Within HSE06, of the electrons alone, at long wavelengths, Cu2CdSiTe2S2 (space group Fmm2) is found to have an optical anisotropy Δn of 0.177 and a real part of the refractive index of 2.709.

Within r²SCAN, the thallium copper selenide TlCu4Se3 (space group P4/mmm) is found to have a rigidity modulus of 17 GPa and an E-modulus of 47 GPa.